First-principles data

hydroxylated monoclinic ZrO2(-111), with 4.5 bridging OH per nm², surface Zr atom (bonded to 6 O, and to O of the adsorbate; 1.5 Å below the adsorbate-free surface's top heavy atom) beside intact adsorbed tBuCOOH, coverage 0.75 per nm²
functional: PBEsol ΔSCF on r2SCAN+rVV10 geometries
remark: its lab check passed, but had no case like this; its calibration, in a metal, may not carry over; at best metastable, as a reacted form is lower; less sure for a transition metal in a compound
Zr 3d5/2 core-level binding energy (CLBE, from the surface's pre-adsorption vacuum level, aligned to one measured peak): 185.69 eV